DFT results

r2SCAN+D3(BJ) predicts that Sb2Sc2Se3Te3 (Cm) has an a-axis length of 7.006 angstrom, a b lattice parameter of 4.057 angstrom, a c-axis lattice parameter of 19.79 angstrom, a density of 5.669 g/cc, an average nearest-neighbor distance of 2.831 angstrom and an average bond length from Sc to its 6 closest atoms of 2.795 angstrom.
PBEsol predicts that a thin film exposing the (100) face of TiSiSb (approximately 9 Å thick, indexed in the ordered unit cell, with V on the outermost Ti sites) has an average DOS within approximately ±0.2 eV of the Fermi level of 0.744 states/eV per atom, a spin polarization P close to the Fermi level of 5.05 % and a maximum spin magnetic moment on a single atom of 0.968 Bohr magnetons.